First-principles data

vdW-DF2 predicts that H2S on the unpassivated, Ti-terminated (111) surface of TiN (molecular adsorbate, areal density 1.08 nm⁻²) (remark: at best metastable, as a reacted form is lower in r2SCAN+rVV10) has a shortest bond from adsorbate S to surface Ti of 2.52 Å.